Calculated properties

crystal & space group & system & method & result \\
\hline
MgHfZr2 & Pmm2 & at 6 GPa & DFT (PBEsol) & first-shell Zr bond distance (max.) 3.135 Å; volume change -6.231 % \\
orthorhombic zirconium digermanide & Cmcm & +2.4% axial strain in the [100] direction & DFT (PBEsol) & first-shell Zr bond distance (max.) 3.115 Å; average strain perpendicular to the loading direction -0.677 % \\
monoclinic Zr$_{2}$N$_{2}$O & P2$_{1}$/m & under biaxial strain of -3% in the (001) plane & DFT (PBE) & first-shell Zr bond distance (max.) 2.302 Å; strain along the (001) plane normal 3.101 % \\
orthorhombic strontium zirconium oxide & Imma & under biaxial strain of -1.6% in the (001) plane & DFT (PBE) & first-shell Zr bond distance (max.) 2.098 Å; strain along the (001) plane normal 1.027 % \\